[DFT (LDA)] polar orthorhombic (Pca21) Hf0.5Zr0.5O2 with Gd on 6.25% of the cation sites and compensating vacancies on 1.56% of the O sites, (111) thin film under -1% biaxial strain, one quasirandom Hf15Zr15Gd2O63 supercell (remark: not checked against measurements): lattice parameter a = 5.184 Å, lattice parameter b = 5.000 Å, c-axis lattice parameter = 5.038 Å
[LAK on r2SCAN geometries] amorphous 1:1:4 indium-gallium-zinc oxide, O atom (bonded to 1 Ga and 3 Zn at 1.81 to 2.23 Å), pristine structure from quench run 1 (remark: such values missed their lab check; a learned potential made the glass): oxygen-17 quadrupolar coupling C_Q = -2.12 MHz
[DFT-HSE06] antiferrodistortive SrTiO3, Cu on the Ti site, charge -1, spin 1, about C1 symmetry, nucleus: O with 2 Ti at 1.97 Å and 2 Sr at 2.67 to 2.73 Å, 5.84 Å from the atom with the most spin (remark: some of the distortion may be the host's own): smallest-magnitude principal value of the ¹⁷O hyperfine tensor = -1.42 MHz, ¹⁷O HFC principal value Aii (second largest in magnitude) = -1.44 MHz, largest-magnitude principal value of the ¹⁷O hyperfine tensor = -3.55 MHz, core spin-polarisation contribution to A_iso(¹⁷O) = 0.54 MHz
[DFT-r2SCAN] alpha-Al2O3 (space group R-3c), Ru on Al's site, net spin 2 μB at charge +1 and 1 μB at charge 0 (remark: such energies were too low in their lab check): vertical optical emission energy, conduction band to defect, charge +1 before capture = 4.00 eV, vertical absorption energy for exciting an electron from the defect at charge 0 to the conduction band = 5.93 eV, Eem for hole capture at q = 0 (vertical, if radiative) = 1.22 eV, vertical excitation energy from the VBM to the defect level, initial charge state +1 = 3.15 eV